{"formula": "Sc3P2", "sg": "Pnma", "xc": "r²SCAN", "density [g/cm³]": 3.46, "energy above competing phases [meV/atom]": -24, "cohesive energy [eV/atom]": 5.20, "states at Fermi level [per eV per atom]": 0.51}
{"formula": "Y2ZnS", "sg": "Cmcm, orthorhombic", "xc": "r²SCAN", "volume [Å³/atom]": 22.4}
{"formula": "PbPr2Si2S8", "sg": "Cc, monoclinic", "xc": "a fit to the RPA's screening (on r²SCAN's bands)", "inverse range of the screening [Å⁻¹]": 1.23}
{"formula": "LaBi2O4Cl", "sg": "P4/mmm", "xc": "r²SCAN", "density [g/cm³]": 7.62, "energy above competing phases [meV/atom]": -34, "cohesive energy [eV/atom]": 4.82}